Within r2SCAN+rVV10, the reaction O-H* + AlEt3 → O-AlEt2* + C2H6 (AlEt3 = triethylaluminium) on methylated a-SiO2 slab modeling SiOCH, bearing 2.8 Si-CH3 groups and 1.4 OH groups per nm² (1.45 nm² cell) (remark: one patch of a glass that a learned potential made; the slab may have a lower form) is found to have a bond distance of the new Al-O bond in the final state of 1.71 angstrom.